First-principles data

formula & symmetry & system & theory & remark & calculated band gap [eV] \\
\hline
Hf$_4$IrAs(101) surface & P4/mcc & slab thickness = 8.4 Å & r2SCAN+rVV10 & - & 0.0 \\
ordered BiSb$_3$Te$_{4.5}$S$_{1.5}$ & Pm & - & HSE06 & - & 0.8 \\
MgAg$_5$Ga$_6$ & C2/m & - & HISS & - & 0.0 \\
YPd3Au4 & Immm & (100) surface, 4.0 Å film & HSE06 & - & 0.0 \\
MgIn$_4$Ga$_4$(001) surface & I4/mmm & slab thickness = 9.4 Å & LDA & - & 0.0 \\
ordered ZnS$_{0.2}$Se$_{0.4}$Te$_{0.4}$ & I-4m2 & - & LDA & - & 1.0 \\
Pt$_2$Pd$_2$Ni$_5$ & C2/m & - & optPBE-vdW & - & 0.0 \\
Ca$_2$Pb$_3$As$_3$O$_{12}$Cl & P6$_3$/m & - & r2SCAN & - & 4.0 \\
YScO4 & Cm & (010) surface, 8.9 Å film & HSE06 & - & 3.9 \\
ordered In$_{0.2}$Ga$_{0.6}$Al$_{0.2}$P(010) surface & Cm & slab thickness = 7.8 Å & HSE06 & - & 2.0 \\
Sr3PdP4 & Immm & (100) surface, 11.5 Å film & HSE06 & - & 0.0 \\
KP (potassium monophosphide) & P2$_1$2$_1$2$_1$ & (100) face, slab thickness = 12.0 Å & PBEsol+D3(BJ) & doubtful: the gap is so narrow that the bands may be crossed or inverted & 0.0 \\
TiRu$_3$RhAl$_3$(110) surface & P4mm & slab thickness = 4.2 Å & HSE06 & - & 0.0 \\
K2AgVS4 & Fddd & - & HSE06 & - & 2.4 \\
CrTi2TaN4 & P2/m & - & r2SCAN-L & - & 0.0 \\
CsLiTeCl$_6$ & P312 & - & AM05 & - & 3.1 \\